- Al₃CuNb₂ (R3̄m, No. 166), neutral copper-on-aluminum antisite defect (CuAl), 24 atoms per supercell: HSE06 calculated electronic gap between occupied and empty levels 0.000 eV